{"compound": "MnVSi2", "space_group": "P21", "system": "-3.6% uniaxial strain along [010], other dimensions held", "method": "PBEsol", "average DOS within approximately ±0.2 eV of the Fermi level [states/eV per atom]": 0.825, "spin polarization around the Fermi energy [%]": 5.04, "max. atomic spin moment ms [Bohr magnetons]": 0.571, "ΔE vs. the undeformed cell [meV per atom]": 20.39, "uniaxial normal stress (compression negative) [GPa]": -15.22}